DFT results

[DFT (r2SCAN)] CuFeVO5 (space group C2/c): ρ = 4.46 g/cm3, energy above the convex hull of competing phases = 37 meV atom⁻¹, cohesion energy = 5.22 eV per atom
[r2SCAN+rVV10] RuY3Sb4 (space group P4/nmm, no. 129), NSP calculation: ρ = 6.82 g/cm3, cohesion energy = 4.80 eV per atom, density of states at the Fermi level = 0.438 per eV per atom
[DFT (r2SCAN)] Ga3Sr2Si4 (space group P-3m1, no. 164): ρ = 3.75 g/cm3, energy above the convex hull of competing phases = 110 meV atom⁻¹, cohesion energy = 3.72 eV per atom, density of states at the Fermi level = 0.25 per eV per atom
[DFT (r2SCAN)] Pd2Ti4La (space group P4/nmm, no. 129): ρ = 6.65 g/cm3, cohesion energy = 4.80 eV per atom, density of states at the Fermi level = 0.683 per eV per atom
[r2SCAN+U+rVV10] Ni3BiO6 (space group R3, no. 146): ρ = 7.55 g/cm3, energy above the convex hull of competing phases = 37 meV atom⁻¹, density of states at the Fermi level = 0.20 per eV per atom
[r2SCAN+U] Al2CoMg3O8 (space group C2/m, no. 12): ρ = 3.82 g/cm3, energy above the convex hull of competing phases = 35 meV atom⁻¹
[r2SCAN+U] AgV2O5 (space group C2/m): ρ = 5.09 g/cm3, energy above the convex hull of competing phases = -3 meV atom⁻¹
[r2SCAN+rVV10] Hg4NaSbTe3 (space group R3, no. 146): ρ = 7.70 g/cm3, energy above the convex hull of competing phases = 25 meV atom⁻¹, cohesion energy = 1.85 eV per atom
[DFT (r2SCAN)] RuZnY2O6 (space group P2_1/m, no. 11): ρ = 6.33 g/cm3, energy above the convex hull of competing phases = 50 meV atom⁻¹, cohesion energy = 5.91 eV per atom
[DFT (r2SCAN)] Mg2Ga2O5 (space group C2/m): ρ = 5.00 g/cm3, energy above the convex hull of competing phases = 50 meV atom⁻¹, cohesion energy = 5.06 eV per atom
[DFT (r2SCAN)] ZrAlBO5 (space group C2/c, no. 15): ρ = 4.83 g/cm3, cohesion energy = 6.89 eV per atom
[r2SCAN+rVV10] Sc2Mn2Se5 (space group P-1, no. 2): ρ = 4.96 g/cm3, energy above the convex hull of competing phases = 33 meV atom⁻¹, cohesion energy = 4.69 eV per atom
[r2SCAN+rVV10] Mn2GeVTe2 (space group Cmcm): ρ = 6.44 g/cm3, energy above the convex hull of competing phases = 176 meV atom⁻¹, cohesion energy = 3.80 eV per atom, density of states at the Fermi level = 0.40 per eV per atom
[r2SCAN+U] BaNiInO4 (space group P21): ρ = 5.12 g/cm3, energy above the convex hull of competing phases = 235 meV atom⁻¹
[r2SCAN+rVV10] ZrO5C2 (space group Cccm, no. 66): ρ = 2.80 g/cm3, energy above the convex hull of competing phases = 107 meV atom⁻¹, cohesion energy = 6.55 eV per atom
[DFT (r2SCAN)] AgCu2Ir (space group P4/nmm, no. 129): ρ = 13.04 g/cm3, energy above the convex hull of competing phases = 48 meV atom⁻¹, cohesion energy = 4.40 eV per atom, density of states at the Fermi level = 0.41 per eV per atom
[DFT (r2SCAN)] CuYLa2O5 (space group C2/m, no. 12): ρ = 5.41 g/cm3, energy above the convex hull of competing phases = 168 meV atom⁻¹, cohesion energy = 6.39 eV per atom
[r2SCAN+rVV10] MgNi5As4 (space group P-1): ρ = 7.33 g/cm3, energy above the convex hull of competing phases = 65 meV atom⁻¹, cohesion energy = 4.18 eV per atom, density of states at the Fermi level = 0.48 per eV per atom
[DFT (r2SCAN)] Zn2Mg3O5 (space group Cmc2_1, no. 36): ρ = 3.99 g/cm3, energy above the convex hull of competing phases = 64 meV atom⁻¹, cohesion energy = 4.60 eV per atom
[DFT (r2SCAN)] V3La3Ca2O13 (space group P6_3/m, no. 176): ρ = 4.69 g/cm3, energy above the convex hull of competing phases = 47 meV atom⁻¹, cohesion energy = 6.42 eV per atom, density of states at the Fermi level = 0.53 per eV per atom
[r2SCAN+U] VRu2O5 (space group P1, no. 1): ρ = 6.54 g/cm3, energy above the convex hull of competing phases = 83 meV atom⁻¹
[r2SCAN+rVV10] Ga2AgAs (space group P3, no. 143): ρ = 6.72 g/cm3, energy above the convex hull of competing phases = 62 meV atom⁻¹, cohesion energy = 3.24 eV per atom, density of states at the Fermi level = 0.16 per eV per atom
[r2SCAN+rVV10] NbCrYO7 (space group R-3, no. 148): ρ = 4.46 g/cm3, energy above the convex hull of competing phases = 83 meV atom⁻¹, cohesion energy = 6.21 eV per atom
[r2SCAN+rVV10] Sc2PtS4 (space group P-1, no. 2): ρ = 4.83 g/cm3, energy above the convex hull of competing phases = 63 meV atom⁻¹, cohesion energy = 5.50 eV per atom
[DFT (r2SCAN)] NbAl2O5 (space group P-1, no. 2): ρ = 4.35 g/cm3, energy above the convex hull of competing phases = 42 meV atom⁻¹, cohesion energy = 6.55 eV per atom
[r2SCAN+rVV10] Ag2VAs2 (space group P-4m2, no. 115): ρ = 6.80 g/cm3, energy above the convex hull of competing phases = 332 meV atom⁻¹, cohesion energy = 3.43 eV per atom, density of states at the Fermi level = 0.36 per eV per atom
[r2SCAN+rVV10] GeNbSbO5 (space group P1, no. 1): ρ = 5.81 g/cm3
[DFT (r2SCAN)] VTiBa2O6 (space group I4_1/amd, no. 141): ρ = 6.21 g/cm3, energy above the convex hull of competing phases = 45 meV atom⁻¹, cohesion energy = 6.22 eV per atom
[DFT (r2SCAN)] Pt6BiO8 (space group Pm-3, no. 200): ρ = 13.00 g/cm3, energy above the convex hull of competing phases = 65 meV atom⁻¹, cohesion energy = 4.55 eV per atom, density of states at the Fermi level = 0.24 per eV per atom
[DFT (r2SCAN)] orthorhombic Ca2Si: ρ = 2.18 g/cm3, energy above the convex hull of competing phases = -43 meV atom⁻¹, cohesion energy = 3.49 eV per atom [measured: density 2.17 g/cm³ (PbCl2 type)]
[r2SCAN+rVV10] HfInYTe5 (space group P-3, no. 147): ρ = 6.08 g/cm3, energy above the convex hull of competing phases = 53 meV atom⁻¹, cohesion energy = 4.25 eV per atom, density of states at the Fermi level = 0.18 per eV per atom
[r2SCAN+rVV10] NbLa3S5 (space group C2/m, no. 12): ρ = 5.37 g/cm3, energy above the convex hull of competing phases = 107 meV atom⁻¹, cohesion energy = 6.02 eV per atom, density of states at the Fermi level = 0.34 per eV per atom